r2SCAN run on V₃C (space group C222₁) finished: volume = 11.6 Å³ per atom
r2SCAN run on FeRh5Ga4 (space group P4/mmm) finished: volume = 13.5 Å³ per atom